r²SCAN predicts that Sc5Mg4Cu [P4/mmm] has a ratio of absorption cross-section to particle volume for a small sphere suspended in water at wavelengths of 400 to 700 nm of 25 μm²/μm³ and a ratio of absorption cross-section to particle volume for a small sphere suspended in water at wavelengths of 700 to 1350 nm of 6.9 μm²/μm³.

r²SCAN predicts that MgPd4 [I4/m] has a ratio of absorption cross-section to particle volume for a small sphere suspended in water at wavelengths of 400 to 700 nm of 18 μm²/μm³ and a ratio of absorption cross-section to particle volume for a small sphere suspended in water at wavelengths of 700 to 1350 nm of 3.9 μm²/μm³.

r2SCAN+U gives Rb2AgPu3O12 [R-3m] an average Bader charge of Rb of 0.93 e, an average Bader charge of Ag of 0.83 e, an average Bader charge of Pu of 2.79 e and an average Bader charge of O of -0.92 e.

r²SCAN gives CaMgGa [P-62m] an elastic constant C11 of 69.6 GPa, an elastic constant C12 of 18.4 GPa, an elastic constant C13 of 42.5 GPa, an elastic constant C33 of 37.7 GPa and an elastic constant C44 of 46.2 GPa.

HSE predicts that KYb3F10 [Fm-3m] has a calculated band gap of 6.46 eV.

r²SCAN predicts that Ni3GaGe3 [R-3] has a Ni 3d PDOS at EF (states/eV/Ni atom) of 0.27, a Ga 4s PDOS at EF (states/eV/Ga atom) of 0.045, a Ga 4p PDOS at EF (states/eV/Ga atom) of 0.14, a Ge 4s PDOS at EF (states/eV/Ge atom) of 0.032 and a Ge 4p PDOS at EF (states/eV/Ge atom) of 0.17.

r²SCAN predicts that Y3Mg3CuZn2 [P-62m] has a bulk resistivity times mean free path along the axis where the product is largest of 23.6 ×10⁻¹⁶ Ω m².

r²SCAN predicts that Ca3As2F [C2/c] has a main component Vzz of the EFG tensor at F of 2.08 ×10²¹ V/m² and an electric field gradient asymmetry η at the fluorine nucleus of 0.78.

r²SCAN predicts that SrMgSn(PO4)2 [P-1] has an elastic constant C24 of -1.9 GPa, an elastic constant C25 of -4.2 GPa, an elastic constant C26 of -5.6 GPa, an elastic constant C34 of 4.5 GPa, an elastic constant C35 of -16.0 GPa and an elastic constant C36 of -11.7 GPa.

r²SCAN predicts that Sc5SnGe2 [I4/mcm] has an average volume per atom of 21.4 A^3/atom.

r²SCAN gives BaAu2As2 [P21/m] a free-carrier plasma frequency of 3.67 eV, a √⟨v_F²⟩ of 5.54 ×10⁵ m/s, a bulk resistivity × electron mean free path of 22.0 ×10⁻¹⁶ Ω m², a min. plasma freq. of 2.17 eV, an ωp,max of 4.36 eV and a ρλ product along the best axis of 16.2 ×10⁻¹⁶ Ω m².

r²SCAN gives LiYF4 [I41/a] a calculated direct-gap volume deformation potential aV of -5.68 eV and a bulk modulus of 86.1 GPa. Experimentally, LiYF4 (I41/a) has a bulk modulus of 81 GPa.

r²SCAN gives LaCuSnS3 [Pnma] a calculated min. direct gap of 1.11 eV and a calculated band gap with SOC of 1.06 eV.

r2SCAN+rVV10 gives Rb3PaSe8 [I-42m] a mean Rb Bader volume of 28.8 Å³, a mean Pa Bader volume of 19.3 Å³ and a mean Se Bader volume of 36.0 Å³.

r2SCAN+rVV10 gives AgHg2O2(NO3) [Pnma] a ΔEf of -0.40 eV per atom.

r²SCAN gives Ca4Ag3F12 [Im-3] a dNN(Ca–F) of 2.25 Å and a dNN(Ag–F) of 2.26 Å.